DFT results

PET-OMat-S (machine-learned potential) run on CoPd6Zn (space group P4/mmm), neutral Zn monovacancy, 32-atom supercell, elemental reference states finished: formation energy = 2.35 eV
r2SCAN run on SrCa2Pt (space group Pnma), neutral Ca interstitial, 32-atom cell, from the pure elements finished: formation energy = 2.13 eV
PBEsol run on AgCuIn2Sn2S8 (space group Imm2), neutral Sn-on-S antisite (next to 1 Cu, 1 In and 2 Sn), 28-atom cell, from the pure elements finished: formation energy = 2.07 eV
HSE06 run on PtNi6Ge (space group P-6m2), neutral Pt-on-Ni antisite (site 1 of 2), 24-atom cell, from the pure elements (remark: doubtful: it includes the strain energy of another functional's geometry) finished: formation energy = 0.05 eV
PBEsol run on La3Te2S (space group P-3m1), neutral S monovacancy, 24-atom supercell, elemental reference states finished: formation energy = 4.96 eV
HSE06 run on CuAuSn (space group F-43m), neutral Sn-on-Au antisite defect, 24-atom supercell, elemental reference states (remark: doubtful: it includes the strain energy of another functional's geometry) finished: formation energy = 0.12 eV
PET-OMat-S+D3(BJ) (machine-learned potential) run on Zn4S2SeTe (space group I-4), neutral S-on-Se antisite defect, 32-atom supercell, elemental reference states finished: formation energy = -0.32 eV
MACE-MPA-0 (machine-learned potential) run on MgSc4Ir2Cu (space group R-3m), neutral Cu-on-Ir antisite, 32-atom cell, from the pure elements finished: formation energy = 1.70 eV